Calculated properties

## hydroxylated h-La2O3(0001) with 10.0 OH/nm², reaction O-H* + O-Ti(NMe2)3* → (O)2Ti(NMe2)2* + HNMe2 (later ligand exchange; following O-H* + Ti(NMe2)4 → O-Ti(NMe2)3* + HNMe2; the grafted Ti is bonded to one O and one OH of the surface), slab model with a 1.20 nm² lateral cell
r2SCAN+rVV10 results
d(H–N) at the TS (bond formed): 1.29 Å
TS bond length of the O–H bond that is cleaved: 1.24 Å
TS bond length of the Ti–N bond that is cleaved: 2.19 Å
minimum possible magnitude of the imaginary frequency at the saddle point: 875 cm^-1

## β-Si3N4(0001) with 6.0 NH2 and 6.0 NH per nm², reaction N-Zr(NEtMe)3* + NH3 → N-Zr(NH2)(NEtMe)2* + HNEtMe (co-reactant's ligand exchange; following N-H* + Zr(NEtMe)4 → N-Zr(NEtMe)3* + HNEtMe; the grafted Zr is bonded to one NH and one NH2 of the surface), 1.50 nm² cell
r2SCAN+rVV10 results
d(H–N) at the TS (bond formed): 1.27 Å
d(Zr–N) at the TS (bond formed): 2.35 Å
TS bond length of the N–H bond that is cleaved: 1.34 Å
TS bond length of the Zr–N bond that is cleaved: 2.32 Å
minimum possible magnitude of the imaginary frequency at the saddle point: 1154 cm^-1